CsKAuP (space group P21/m), at 1 GPa | DFT (r2SCAN) (remark: doubtful) | mean electronic relative permittivity 6.339 | long-wavelength refractive index (mean over directions) 2.518